Computed values

Na2NHSO3 [Pccn] / r2SCAN / N–H nearest-neighbor distance: 1.02 Å / S–O nearest-neighbor distance: 1.48 Å / Na–O nearest-neighbor distance: 2.32 Å
Rb2BiMoO4(PO4) [Ibca] / r2SCAN / P–O nearest-neighbor distance: 1.54 Å / Mo–O nearest-neighbor distance: 1.76 Å / Bi–O nearest-neighbor distance: 2.37 Å / Rb–O nearest-neighbor distance: 2.84 Å
double perovskite Ca2LaRuO6 / r2SCAN / Ru–O nearest-neighbor distance: 1.94 Å / Ca–O nearest-neighbor distance: 2.32 Å / La–O nearest-neighbor distance: 2.32 Å
Y3RuCu2 [P4/mmm] / r2SCAN / Y–Ru nearest-neighbor distance: 2.94 Å / Y–Cu nearest-neighbor distance: 2.99 Å
Ca2Ag5Zn2 [P4/mmm] / r2SCAN / NN Zn–Zn separation: 2.44 Å / Ag–Zn nearest-neighbor distance: 2.61 Å / NN Ag–Ag separation: 3.06 Å / Ca–Ag nearest-neighbor distance: 3.06 Å / Ca–Zn nearest-neighbor distance: 3.29 Å
BaPtSn [P213] / r2SCAN / Pt–Sn nearest-neighbor distance: 2.59 Å / Ba–Pt nearest-neighbor distance: 3.28 Å
Y3HfPd12 [P4/mmm] / r2SCAN / Hf–Pd nearest-neighbor distance: 2.79 Å / NN Pd–Pd separation: 2.79 Å / Y–Pd nearest-neighbor distance: 2.87 Å
Cs3SbF6 [R3] / r2SCAN / Sb–F nearest-neighbor distance: 2.04 Å / Cs–F nearest-neighbor distance: 2.90 Å
Ti6VRh5 [Immm] / r2SCAN / Ti–V nearest-neighbor distance: 2.62 Å / Ti–Rh nearest-neighbor distance: 2.65 Å
Ce2PuZrN4 [P2/m] / r2SCAN / Zr–N nearest-neighbor distance: 2.29 Å / Pu–N nearest-neighbor distance: 2.44 Å / Ce–N nearest-neighbor distance: 2.47 Å
Fe7Ir [P4/mmm] / r2SCAN / NN Fe–Fe separation: 2.49 Å / Fe–Ir nearest-neighbor distance: 2.53 Å
Ba2GdPuO6 [Fm-3m] / r2SCAN+U / Pu–O nearest-neighbor distance: 2.13 Å / Gd–O nearest-neighbor distance: 2.25 Å / Ba–O nearest-neighbor distance: 3.10 Å